{"compound": "Mg3VS4", "space_group": "P-3m1, no. 164", "method": "r²SCAN+rVV10", "calculated density [g/cm³]": 3.06, "decomposition energy ΔE_d (compound minus competing phases) [meV/atom]": 36, "E_coh per atom [eV per atom]": 4.41}
{"compound": "Lu2OCl4", "space_group": "P42/n, no. 86", "method": "DFT-HSE06", "calculated energy gap [eV]": 5.88}